crystal, space group, theory, first moment of the normalized holmium partial phonon density of states [cm-1], first moment of the normalized thallium partial phonon density of states [cm-1]
HoTl, #221, r²SCAN, 80, 64